Calculated properties

Q: What does r2SCAN+rVV10 give for Ga2 S2 Se1 in I41md (T/K = 600)?
A: The ω at 50% κ_ph accumulation (100 nm grains) is 40 cm-1 and the ω at 90% κ_ph accumulation (100 nm grains) is 189 cm-1.

Q: What does DFT (r2SCAN) give for Li1 O6 Ta1 Te1 in R3 (T/K = 600)?
A: The ω at 50% κ_ph accumulation (100 nm grains) is 96 cm-1 and the ω at 90% κ_ph accumulation (100 nm grains) is 223 cm-1.

Q: What does DFT (r2SCAN) give for delafossite AgScO2 in R-3m (T/K = 300)?
A: The ω at 50% κ_ph accumulation (100 nm grains) is 135 cm-1 and the ω at 90% κ_ph accumulation (100 nm grains) is 312 cm-1.

Task: estimate the r2SCAN+rVV10 result for Sb2Se3 in P21/c (at 300 K).
Answer: ω at 50% κ_ph accumulation (100 nm grains) 33 cm-1 and ω at 90% κ_ph accumulation (100 nm grains) 83 cm-1

Task: estimate the r2SCAN+rVV10 result for Rb1 S2 Sm1 in R-3m (T/K = 300).
Answer: ω at 50% κ_ph accumulation (100 nm grains) 63 cm-1 and ω at 90% κ_ph accumulation (100 nm grains) 120 cm-1

Task: estimate the r2SCAN+rVV10 result for ZnIn4P4S in R3m (at 600 K).
Answer: ω at 50% κ_ph accumulation (100 nm grains) 56 cm-1 and ω at 90% κ_ph accumulation (100 nm grains) 104 cm-1

Q: What does DFT (r2SCAN) give for BiBO3 (bismuth orthoborate) in P21/c (T/K = 600)?
A: The ω at 50% κ_ph accumulation (100 nm grains) is 50 cm-1 and the ω at 90% κ_ph accumulation (100 nm grains) is 332 cm-1.

Q: What does DFT (r2SCAN) give for Mg7 N6 Si1 in Ibam (T/K = 300)?
A: The ω at 50% κ_ph accumulation (100 nm grains) is 104 cm-1 and the ω at 90% κ_ph accumulation (100 nm grains) is 307 cm-1.